DFT results

When the etch step *RuCl2 + *Cl → RuCl3(g) (the Ru is an adatom, and takes Cl from the terrace) on RuAl(110) surface carrying 1.0 Cl atoms per nm² on its terrace (1.00 nm² cell) is calculated with RPBE//r2SCAN+rVV10 (remark: not checked against measurements; its electronic state is in doubt; r2SCAN+rVV10's magnetism here may be an artefact), the barrier height is 0.63 eV and the E<sub>a</sub>,rev (from an intermediate) is 0.13 eV.
We ran ωB97M-V//r2SCAN+rVV10 on the reaction Hf-N-H* + TiCl4 → Hf-N-TiCl3* + HCl (next cycle's ligand exchange; following N-H* + HfCl4 → N-HfCl3* + HCl and then N-HfCl3* + NH3 → N-HfCl2(NH2)* + HCl and then N-HfCl2(NH2)* + NH3 → N-HfCl(NH2)2* + HCl and then N-HfCl(NH2)2* + NH3 → N-Hf(NH2)3* + HCl; the grafted Hf is bonded to one N and two NH2 of the surface) on β-Si<sub>3</sub>N<sub>4</sub>(0001) bearing 6.0 NH<sub>2</sub> groups and 6.0 NH groups per nm² (1.50 nm² cell) (remark: r2SCAN+rVV10 missed its lab check on barriers; a higher saddle may lie on the way; a lower path may exist; the saddle covers only a later part of the step; the saddle may be that of another motion) and found that its reaction barrier referenced to the starting point of the path is 0.95 eV, its ΔE‡ measured from the infinitely separated reactants is -1.44 eV and its ΔE‡_overall, largest rise from any state to a subsequent one, desorption step included is 1.26 eV.
We ran HSE06-D3(BJ)//r2SCAN+rVV10 on the etch step (*Ge)(*GeH)2Ge(OH) + H2O(g) + NH3(g) → (*GeH)2Ge(OH)2 + *GeH + NH3(g) (H2O breaking the Ge-Ge back bond, with NH3 as the proton's relay) on H-Ge(110) surface with each top Ge atom singly terminated (1.36 nm² cell) (remark: r2SCAN+rVV10 missed its lab check on barriers; a higher saddle may lie on the way; the saddle covers only a later part of the step) and found that its reaction barrier measured from the adsorbed initial state is 2.00 eV and its transition-state energy minus the sum of the isolated reactant energies is 1.15 eV.
When the etch step (*Ge)2(*GeH)Si(OH) + HBr(g) → (*Ge)(*GeH)SiBr(OH) + *GeH (HBr breaking the Si-Ge back bond) on Si<sub>0.5</sub>Ge<sub>0.5</sub>(100) fully covered by OH–Si–Ge–H dimers, with the adsorbates on alternating sides of the row (at the Si that starts bonded to O at 1.66, Ge at 2.39, Ge at 2.39 and Ge at 2.46 Å, whose 2.39 Å bond breaks, 1.22 nm² cell) is calculated with r2SCAN+rVV10 (remark: this method missed its lab check on barriers; one random arrangement of the alloy), the reaction barrier measured from the adsorbed initial state is 0.75 eV, the transition-state energy minus the sum of the isolated reactant energies is 0.27 eV, the reverse barrier height is 0.53 eV and the overall energy barrier (largest rise from any state to a later one) is 0.75 eV.
We ran r2SCAN+rVV10 on the etch step (*O)3SiF + ClF3(g) → (*O)2SiF2 + *OClF2 (ClF3 breaking the Si-O back bond) on a-SiO<sub>2</sub> (4.1 F/nm²) (at the Si that starts bonded to F at 1.56, O at 1.61, O at 1.62 and O at 1.64 Å, whose 1.64 Å bond breaks, 1.45 nm² cell) (remark: this method missed its lab check on barriers; a lower path may exist; one patch of a glass that a learned potential made; one site of one small amorphous model; the surface is metastable, as it has a lower form) and found that its reaction barrier measured from the adsorbed initial state is 0.83 eV, its transition-state energy minus the sum of the isolated reactant energies is 0.29 eV, its reverse barrier height is 1.59 eV and its overall energy barrier (largest rise from any state to a later one) is 0.83 eV.
We ran RPBE//r2SCAN+rVV10 on the reaction NH3(g) → NH2* + H* (dissociative adsorption; NH2 goes to the Ge atom and H to the Sn atom) at the two atoms of one dimer (bare Ge and bare Sn) on otherwise H-passivated Ge(001)-2×1 surface (2.56 nm² cell) (remark: r2SCAN+rVV10 missed its lab check on barriers) and found that its activation energy with respect to the adsorbed reactant is 1.68 eV, its ΔE‡ measured from the infinitely separated reactants is 1.04 eV and its activation energy of the reverse reaction is 1.11 eV.
We ran rev-vdW-DF2//r2SCAN+rVV10 on the etch step *Ga + *OH + HBr(g) → *Ga-Br + H2O(g) (HBr turning OH into H2O) on GaN(0001) (0.75 ML OH + 0.25 ML H<sub>2</sub>O, occupying all Ga top sites) (1.05 nm² cell) (remark: not checked against measurements; a higher saddle may lie on the way; other bonds change too; the polar slab has an unscreened field; the saddle covers only a later part of the step; the saddle may be that of another motion; the surface is metastable, as it has a lower form) and found that its activation energy referenced to the starting configuration of the path is 0.29 eV and its relative energy of the transition state, with the separated reactants as zero is -0.50 eV.
We ran rev-vdW-DF2//r2SCAN+rVV10 on the reaction O-H* + O-Ti(OtBu)3* → (O)2Ti(OtBu)2* + tBuOH (later ligand exchange; following O-H* + Ti(OtBu)4 → O-Ti(OtBu)3* + tBuOH; the grafted Ti is bonded to one O and one OH of the surface) on hydroxylated anatase TiO2(001), with 4.7 terminal OH per nm² (1.28 nm² cell) (remark: r2SCAN+rVV10 missed its lab check on barriers) and found that its forward activation energy is 0.21 eV and its reverse activation energy from the adsorbed products is 0.03 eV.